Calculated properties

polar Pca2₁ phase of ZrO2 with 6.25 cat.% Ce, (001) film at -2% biaxial strain, one quasi-random Zr30Ce2O64 cell, single domain, axis 1 the long one and 3 along the polarization as counted from fluorite by DFT-PBEsol (remark: not checked against measurements) -> elastic constant C44 82 GPa, elastic constant C55 89 GPa, elastic constant C66 131 GPa
amorphous Si2N2O, one N2 molecule by rev-vdW-DF2 on r2SCAN+rVV10 geometries (remark: not checked against measurements; a learned potential made the glass; for the intact gas, which may also react with the glass) -> solution energy at the lowest site (from the free gas, negative if bound, median over 5 cells) 0.34 eV
clean TiN(100) slab, N atom (bonded to 3 C, and to Ti of the surface) of intact adsorbed NMe3, coverage 0.86 per nm² by r2SCAN ΔSCF on r2SCAN+rVV10 geometries (remark: its lab check passed, but had no case like this) -> initial-state part of the N 1s shift (relative to the substrate's own line) 2.30 eV
gas-phase reaction WCl5 + cyclo[CH2SiH2CH2SiH2] → W(CH2SiH2CH2SiH2Cl)Cl4, second reactant: a molecular model of a carbosilane ring of two Si; surface modeled: a low-k organosilicate by transition-state theory with Eckart tunneling on r2SCAN-D4//ωB97X-D3(BJ) (ωB97X-V for some structures) (remark: not checked against measurements; strong spin-orbit coupling is left out) -> log10 of the rate constant in cm³ molecule⁻¹ s⁻¹ (100 °C, high-pressure limit) -26.1, log10 of the rate constant in cm³ molecule⁻¹ s⁻¹ (200 °C, high-pressure limit) -23.8, log10 of the rate constant in cm³ molecule⁻¹ s⁻¹ (300 °C, high-pressure limit) -22.2, log10 of the rate constant in cm³ molecule⁻¹ s⁻¹ (400 °C, high-pressure limit) -21.0